DFT results

pristine monoclinic HfO₂(001), surface Hf atom (bonded to 5 O, and to O of the adsorbate; 0.8 Å below the adsorbate-free surface's top heavy atom) beside intact adsorbed N2O, surface coverage 0.95 nm⁻²
functional: PBEsol ΔSCF on r²SCAN+rVV10 geometries
remark: its lab check passed, but had no case like this; the surface is metastable, as it has a lower form; less sure for a transition metal in a compound
XPS chemical shift of Hf 4f7/2 from the substrate component: 0.08 eV